Computed values

| crystal | space group | method | result |
|---|---|---|---|
| TiSn3O5 | Pmc21 | r2SCAN meta-GGA | enthalpy of formation -1.97 eV per atom |
| Mg2HfTi2CN4 | R3m | r2SCAN meta-GGA | crystallographic density D_x 6.24 g/cm³; cohesive energy per atom 6.03 eV per atom; total density of states (TDOS) at E_F 0.055 per eV per atom |
| Cs2AgAs | Cmcm | r²SCAN+rVV10 | enthalpy of formation -0.50 eV per atom |
| Na2B4N5H | Pnma | HSE06 hybrid DFT | theoretical energy gap 4.03 eV |
| YBiW2N6 | R3 | HSE06 hybrid DFT | enthalpy of formation -0.37 eV per atom |
| ZrNiGe | Pnma | r2SCAN meta-GGA | crystallographic density D_x 7.93 g/cm³; energy relative to competing phases 33 meV atom⁻¹; cohesive energy per atom 5.56 eV per atom; total density of states (TDOS) at E_F 0.17 per eV per atom |
| Sn4SbTe2 | R-3m | r2SCAN meta-GGA | smallest unscreened plasma frequency for any polarisation direction 1.03 eV; largest plasma energy ħω_p along any direction 1.71 eV; ω_p (E ∥ a) 1.71 eV; b-axis plasma energy ħω_p 1.71 eV; ħω_p,c 1.03 eV; rms Fermi velocity 3.32 10⁵ m/s |
| Ir4Ga8B | I4_1/acd | r2SCAN meta-GGA | total magnetic moment per atom 0.00 μ_B/atom |
| Zn2PH2F3 | Pmmn | HSE06 hybrid DFT | theoretical energy gap 4.60 eV |
| MgBe2S3 | Cc | r²SCAN+U, scaled to measurement | E_em(Mn²⁺) from r²SCAN+U 2.12 eV |
| Mg7Be8InS16 | P1 | r²SCANh | theoretical band gap including spin-orbit coupling 1.50 eV; energy relative to competing phases 102 meV atom⁻¹ |
| Mg2GeO4 | Imma | r²SCAN+rVV10 | total magnetic moment per atom 0.00 μ_B/atom |